[rev-vdW-DF2 on r2SCAN+rVV10 geometries] regular-density glassy SiO2 (structure created by bond switching), one HF molecule, at one cell's bottleneck, in a ring of 7 Si and 7 O atoms, centred 2.38 Å from the nearest atom of the undisturbed glass, closest contact H to O 1.57 Å (remark: not checked against measurements; the glass is a bond-switching model): permeation barrier (highest point on the lowest-barrier path through the glass, relative to the free gas) = -0.05 eV, diffusion barrier (highest point on the lowest-barrier path through the glass, relative to the lowest-energy site) = 0.46 eV
[r2SCAN on r2SCAN+rVV10 geometries] hydrogenated amorphous silicon (a-Si:H) containing 10% hydrogen (H12Si108 supercell), one Kr atom, at one cell's bottleneck, in a ring of 11 Si atoms, centred 1.74 Å from the nearest atom of the undisturbed glass, closest contact Kr to H 2.46 Å (remark: not checked against measurements; a learned potential made the glass; bonds of the glass change): permeation barrier (highest point on the lowest-barrier path through the glass, relative to the free gas) = 5.18 eV, diffusion barrier (highest point on the lowest-barrier path through the glass, relative to the lowest-energy site) = 5.13 eV
[PBE0-D3(BJ) on r2SCAN+rVV10 geometries] amorphous SiO_x (x = 1.5) in a supercell of composition Si44O66, one N2 molecule, at one cell's bottleneck, in a ring of 6 Si and 6 O atoms, centred 2.18 Å from the nearest atom of the undisturbed glass, closest contact N to O 2.58 Å (remark: not checked against measurements; the glass is a bond-switching model): permeation barrier (highest point on the lowest-barrier path through the glass, relative to the free gas) = 1.04 eV, diffusion barrier (highest point on the lowest-barrier path through the glass, relative to the lowest-energy site) = 1.26 eV
[rev-vdW-DF2 on r2SCAN+rVV10 geometries] Na2Si2O5 in non-crystalline form, one triplet O2 molecule (remark: not checked against measurements; a learned potential made the glass; the search can miss sites where the gas takes an electron or reacts; in some cells a lower path may be missing, or one of the path's saddles is unconfirmed, so the barrier may be too low): permeation energy barrier ΔE_perm (top of the easiest pathway through the glass, with the free gas as zero), median value for 5 cells = 1.33 eV, median percolation barrier for diffusion through 5 glass cells, each measured from its deepest site = 1.12 eV
[r2SCAN+rVV10] GeS2 in non-crystalline form, one H2O molecule, at one cell's bottleneck, in a ring of 9 Ge and 9 S atoms, centred 2.72 Å from the nearest atom of the undisturbed glass, closest contact H to S 2.31 Å (remark: not checked against measurements; a learned potential made the glass; a lower path may be missing): permeation barrier (highest point on the lowest-barrier path through the glass, relative to the free gas) = -0.15 eV, diffusion barrier (highest point on the lowest-barrier path through the glass, relative to the lowest-energy site) = 0.49 eV, ΔE_ZPE for the barrier to permeation = 0.05 eV
[rev-vdW-DF2 on r2SCAN+rVV10 geometries] ZrSiO4 in non-crystalline form, one Ne atom, at one cell's bottleneck, in a ring of 5 Zr and 5 O atoms, centred 1.6 Å from the nearest atom of the undisturbed glass, closest contact Ne to O 2.31 Å (remark: not checked against measurements; a learned potential made the glass; bonds of the glass change): permeation barrier (highest point on the lowest-barrier path through the glass, relative to the free gas) = 0.90 eV, diffusion barrier (highest point on the lowest-barrier path through the glass, relative to the lowest-energy site) = 0.98 eV
[rev-vdW-DF2 on r2SCAN+rVV10 geometries] Ga2O3 in non-crystalline form, one Kr atom, at one cell's bottleneck, in a ring of 6 Ga and 6 O atoms, centred 1.69 Å from the nearest atom of the undisturbed glass, closest contact Kr to O 2.55 Å (remark: not checked against measurements; a learned potential made the glass; bonds of the glass change): permeation barrier (highest point on the lowest-barrier path through the glass, relative to the free gas) = 4.73 eV, diffusion barrier (highest point on the lowest-barrier path through the glass, relative to the lowest-energy site) = 3.66 eV
[PBE0-D3(BJ) on r2SCAN+rVV10 geometries] amorphous GeO2, one H2O molecule, at one cell's bottleneck, centred 2.43 Å from the nearest atom of the undisturbed glass, closest contact H to O 1.84 Å (remark: not checked against measurements; a learned potential made the glass; the gas only turns or shifts at the saddle; a lower path may be missing): permeation barrier (highest point on the lowest-barrier path through the glass, relative to the free gas) = 0.15 eV, diffusion barrier (highest point on the lowest-barrier path through the glass, relative to the lowest-energy site) = 0.68 eV
[r2SCAN+rVV10] amorphous TiSi2O6, one Cl2 molecule, at one cell's bottleneck, in a ring of 4 Ti, 5 Si and 9 O atoms, centred 1.96 Å from the nearest atom of the undisturbed glass, closest contact Cl to O 2.65 Å (remark: not checked against measurements; a learned potential made the glass; for the intact gas, which may also react with the glass): permeation barrier (highest point on the lowest-barrier path through the glass, relative to the free gas) = 1.77 eV, diffusion barrier (highest point on the lowest-barrier path through the glass, relative to the lowest-energy site) = 2.34 eV, ΔE_ZPE for the barrier to permeation = 0.04 eV
[r2SCAN on r2SCAN+rVV10 geometries] silicon-rich amorphous SiN:H containing 13 at.% hydrogen (modeled as Si52N56H16), one H2 molecule, at one cell's bottleneck, in a ring of 6 Si and 4 N atoms, centred 1.81 Å from the nearest atom of the undisturbed glass, closest contact H to N 1.81 Å (remark: not checked against measurements; the glass is a bond-switching model): permeation barrier (highest point on the lowest-barrier path through the glass, relative to the free gas) = 1.52 eV, diffusion barrier (highest point on the lowest-barrier path through the glass, relative to the lowest-energy site) = 1.53 eV
[rev-vdW-DF2 on r2SCAN+rVV10 geometries] amorphous ZnSnO3, one Ne atom (remark: not checked against measurements; a learned potential made the glass; in some cells the energy may include a settling of the glass, or the gas only turns or shifts at the saddle): permeation energy barrier ΔE_perm (top of the easiest pathway through the glass, with the free gas as zero), median value for 3 cells = 2.28 eV
[PBE0-D3(BJ) on r2SCAN+rVV10 geometries] MgAl2O4 in non-crystalline form, one Ne atom (remark: not checked against measurements; a learned potential made the glass): permeation energy barrier ΔE_perm (top of the easiest pathway through the glass, with the free gas as zero), median value for 5 cells = 2.55 eV, median percolation barrier for diffusion through 5 glass cells, each measured from its deepest site = 2.12 eV